Calculated properties

* Ga16Sn7TcO32 (Cm): r2SCAN computed band gap 1.7 eV
* ordered Ge0.5Si0.5S2 (I-4): an optimally tuned hybrid with spin-orbit coupling computed band gap 4.1 eV